Computed values

* hydroxylated m-HfO2(-111) (2.3 terminal OH nm⁻², 2.3 bridging OH nm⁻²), reaction O-H* + O-SiH2(NEt2)* → (O)2SiH2* + HNEt2 (later ligand exchange; following O-H* + SiH2(NEt2)2 → O-SiH2(NEt2)* + HNEt2; the grafted Si is bonded to one O of the surface), cell area 1.31 nm²: r2SCAN+rVV10 (remark: other bonds change too; charges from the smooth valence density) net Bader charge of the reacting Hf at the TS 2.62 e, net Bader charge of the reacting H at the TS 0.58 e, net Bader charge of the reacting Si at the TS 2.96 e, net Bader charge of the reacting N at the TS -1.41 e